DFT results

Calculations on Ta3KS6 (P-62m) with r2SCAN, from the optical spectrum yield a plasma energy of the free electrons of 2.54 eV.
With r2SCAN, from the optical spectrum, we obtain for CdNa7BC57 (P1) (wavelength: 633, thickness: 10) a plasma energy of the free electrons of 2.95 eV.
With r2SCAN+rVV10, from the optical spectrum, we obtain for Ni4YB (P6/mmm) a plasma energy of the free electrons of 3.68 eV.
Calculations on SnMo3Nb3Si (R3) with r2SCAN+rVV10, from the optical spectrum yield a plasma energy of the free electrons of 3.03 eV.